Simulation summary

r²SCAN run on Ti5Si3 (titanium silicide) [P63/mcm], additional atom of niobium, occupying a Ti site after displacing its Ti atom finished: local magnetic moment on Nb = 0.01 Bohr magnetons, defect relaxation volume = 14.4 Å³, minimum Nb-Si distance = 2.60 Å, minimum Nb-Ti distance = 3.11 Å